{"formula": "PdY5Te4", "sg": "R-3m", "case": "compare: mixture", "xc": "RPBE against the same mixture", "ΔE_RPBE vs. competing-phase mixture [meV atom⁻¹]": 40}
{"formula": "Lu2Cu2Se3S", "sg": "P21/m", "xc": "r2SCAN+D4", "calculated band gap [eV]": 1.64}
{"formula": "MgZn3O4", "sg": "Pm-3m", "xc": "HSE06", "electron Fermi-surface complexity factor calculated with the HSE06 hybrid functional": 1.0, "n-type DOS effective mass md* at the HSE06 level [mₑ]": 0.25, "effective mass m* of electrons along the axis of smallest mass from the HSE06 hybrid functional [mₑ]": 0.25, "maximum eigenvalue of the electron effective mass tensor at the HSE06 level [mₑ]": 0.25, "assured n-type complexity factor calculated with the HSE06 hybrid functional": 1.0, "assured electron density-of-states effective mass (HSE06) [mₑ]": 0.25}
{"formula": "AlPtO2", "sg": "R-3m", "xc": "r2SCAN", "intrinsic resistivity at 300 K [uOhm cm]": 4.8}
{"formula": "ordered AuBr0.5Cl0.5", "sg": "Cmm2", "case": "temperature: 300, carriers: holes, doping: 19", "xc": "r2SCAN", "AMSET-calculated p-type mobility at room temperature along the axis with the second-highest mobility [cm2/V·s]": 60, "relative contribution of polar optical phonons to hole scattering in the pure crystal at room temperature [%]": 91, "hole mobility at p = 10¹⁹ cm⁻³ and 300 K (AMSET) [cm2/V·s]": 55, "AMSET-predicted p-type electrical conductivity at a carrier density of 10¹⁹ cm⁻³ and T = 300 K [S/cm]": 87, "valence-band deformation potential [eV]": 2.1, "electronic dielectric constant supplied to AMSET": 5.4}
{"formula": "Cu2BaTe2", "sg": "I4/mmm", "xc": "r2SCAN", "average volume per atom [A^3/atom]": 25.9}
{"formula": "NbTaCa2N4", "sg": "R-3m", "xc": "r2SCAN+rVV10", "minimum plasma energy over polarizations [eV]": 3.31, "flat-surface absorptance averaged over the solar spectrum [%]": 52, "plasmonic quality factor −ε1/ε2 at 633 nm": 0.00, "reflectivity at 633 nm [%]": 17}
{"formula": "Zn3Te2I2", "sg": "P-4m2", "xc": "HSE06", "calculated Eg^dir [eV]": 2.73}
{"formula": "Ti2Mo3S10", "sg": "P3m1", "xc": "r2SCAN", "width of the spectral range with hyperbolic behavior [eV]": 0.01, "chroma C*": 11, "lightness index L*": 65, "colour coordinate a*": 1, "color coordinate b*": -11, "flat-surface absorptance averaged over the solar spectrum [%]": 63}
{"formula": "LiSm3SiS7", "sg": "P63", "xc": "r2SCAN+rVV10", "static dielectric constant": 15.3}
{"formula": "FeBaNaH7", "sg": "C2221", "xc": "r2SCAN", "calculated band gap [eV]": 2.15}
{"formula": "NiTiB", "sg": "Cmcm", "xc": "r2SCAN", "ΔHf [eV atom⁻¹]": -0.71}